Calculated properties

Compound & Space group & System & Theory & Remark & Result \\
\hline
BaSr3Zr4O12 & Pm & substitutional Nb impurity at the Zr site (site 1 of 2), sublattice concentration 1/8 & HSE06 & - & calculated maximum bandgap in the neighbourhood of the Fermi energy 4.567 eV; calculated electronic gap between occupied and empty levels 0.000 eV \\
Ag3Al5 & P4/mmm & (110)-oriented surface, 8.1 Å thick film & PET-OMat-S (machine-learned potential) & - & E_surf 0.9 J/m² \\
IrPt3Sb8 & R-3 & substitutional Bi impurity at the Sb site (next to 3 Pt and 1 Sb), 6.25% Bi substitution & HSE06 & - & near-Fermi-level density of states (DOS, window half-width ≈ 0.4 eV) 0.321 states/eV per atom \\
Au3Sn2 & Fdd2 & (010)-oriented surface, 3.5 Å thick film & LDA & doubtful: it includes the strain energy of another functional's geometry & E_surf 1.1 J/m² \\
LaAuCuPt & Cmc21 & - & r²SCAN & - & E_f -0.7 eV atom⁻¹ \\
Ag2SiTe3 & Cc & (010)-oriented surface, 19.9 Å thick film & HSE06 & - & calculated band gap E_g 1.4 eV \\
Ba2IrCuS6 & I4/m & - & MACE-MPA-0 (machine-learned potential) & - & single-crystal elastic constant C11 100.7 GPa; single-crystal elastic constant C12 55.93 GPa; single-crystal elastic constant C13 27.91 GPa; single-crystal elastic constant C33 72.72 GPa; single-crystal elastic constant C44 6.97 GPa; highest Γ-point phonon frequency of the simulation cell 288.1 cm⁻¹ \\
Y8GaP3Se4 & R-3m & Te substituting for Se (site 2 of 2), 1 in 8 & r²SCAN & - & energy of substitution 1.1 eV \\
Ti2NbZn & P4/mmm & substitutional Ta impurity at the Nb site, sublattice concentration 1/8 & r²SCAN & - & near-Fermi-level density of states (DOS, window half-width ≈ 0.4 eV) 0.948 states/eV per atom \\
HMnNiO3 & Cmc21 & - & r²SCAN & - & lattice parameter along the a axis 2.854 Å; cell parameter along the b axis 14.56 Å; c lattice constant 5.260 Å \\
RhCo & I41/amd & (101) surface, 13.0 Å film & PBEsol & - & near-Fermi-level density of states (DOS, window half-width ≈ 0.2 eV) 1.640 states/eV per atom; DOS spin polarization near E_F -17.24 %; largest atomic spin magnetic moment 1.941 μB \\
Cs2RbInI4 & P2/m & substitutional Te impurity at the I site (next to 3 Cs, 1 In and 2 Rb), sublattice concentration 1/16 & PBEsol & - & calculated maximum bandgap in the neighbourhood of the Fermi energy 1.724 eV; calculated electronic gap between occupied and empty levels 0.311 eV \\
AgInSn & R3m & (11-20)-oriented surface, 8.4 Å thick film & HSE06 & - & calculated band gap E_g 0.0 eV \\
MoAl5 & P6322 & substitutional Pd impurity at the Al site (site 3 of 3), sublattice concentration 1/40 & r²SCAN & - & near-Fermi-level density of states (DOS, window half-width ≈ 0.4 eV) 0.232 states/eV per atom \\
TaMoSi & P-62m & substitutional Re impurity at the Mo site, sublattice concentration 1/9 & r2SCAN-L & - & near-Fermi-level density of states (DOS, window half-width ≈ 0.4 eV) 0.325 states/eV per atom \\
V5S4 & I4/m & substitutional I impurity at the S site, sublattice concentration 1/12 & LDA & - & near-Fermi-level density of states (DOS, window half-width ≈ 0.4 eV) 0.714 states/eV per atom \\
Fe7Co2 & P-3m1 & (10-10)-oriented surface, 3.4 Å thick film & PBEsol & - & E_surf 2.9 J/m² \\
Sc4Ir3Ni & I4/mmm & - & HSE12 & - & near-Fermi-level density of states (DOS, window half-width ≈ 0.4 eV) 0.279 states/eV per atom \\
CaCu2S2 & P-3m1 & (11-20) surface, 7.7 Å film & PBEsol & - & conduction band minimum below the vacuum level 2.7 eV \\
SnGe4S2Te3 & R3m & - & PBEsol & - & E_f -0.2 eV atom⁻¹ \\
CdHgOSe & Pca21 & Au substituting for Hg, 1 in 8 & PBEsol & - & energy of substitution 1.2 eV \\
UCu2P2 & P-3m1 & (11-20)-oriented surface, 3.8 Å thick film & r²SCAN & - & work function φ 4.0 eV \\
SnGe8Si3 & Pmm2 & neutral Si vacancy (site 2 of 3), 24-atom cell, from the pure elements & SOGGA11 & - & defect formation enthalpy ΔH_f 2.2 eV \\
Mo9PtNiCu & P4mm & W substituting for Mo (next to 8 Mo and 4 Ni), 1 in 36 & r2SCAN+SOC & doubtful: it includes the strain energy of another functional's geometry & energy of substitution 0.1 eV \\
Sc4ZrPd5 & P4/mmm & (110) surface, 4.6 Å film & r²SCAN & - & work function φ 3.4 eV \\
TlSe-type KInS2 & I4/mcm & (100) surface, 15.4 Å film & PBEsol & - & ionisation energy 6.1 eV \\
CuF3 & - & 2D sheet & r²SCAN & - & ionisation energy 10.2 eV \\
Fe2P-type Pd2Ge & - & substitutional Pb impurity at the Pd site (11-fold site), 8.33% Pb substitution & PBEsol & - & near-Fermi-level density of states (DOS, window half-width ≈ 0.4 eV) 0.325 states/eV per atom \\
MnNi2Zn & I4/mmm & (100)-oriented surface, 7.5 Å thick film & HSE06 & - & largest atomic spin magnetic moment 4.237 μB \\
Ca2MgCu4Ga3 & C222 & - & r2SCAN+SOC & - & near-Fermi-level density of states (DOS, window half-width ≈ 0.4 eV) 0.442 states/eV per atom \\
LiYI4 & P2/m & - & rev-vdW-DF2 & - & V/N 37 Å³/atom \\
LaTi2Rh2 & I4/mmm & (100)-oriented surface, 8.5 Å thick film & PBEsol & - & near-Fermi-level density of states (DOS, window half-width ≈ 0.2 eV) 1.330 states/eV per atom \\